First-principles data

## SrWO2Se [P4/mmm]
PET-OMat-S (machine-learned potential) results
compression modulus: 103 GPa